DFT results

compound, system, functional, remark, "log10 of the reactive sticking probability at 300 °C, assuming no blocking by the layer"
MoOCl₄* → MoCl₄* + O* on Mo(110) already carrying 10.7 × 10¹⁴ CO/cm², 1.12 nm² cell, harmonic transition-state theory on optB88-vdW//rev-vdW-DF2, "the same calculation in rev-vdW-DF2 missed its lab check on clean surfaces' barriers; the layer rearranges into a higher form than its reference, and a lower one may exist; any barrier to entering the layer is left out; only an estimate, as no saddle converged", -4.3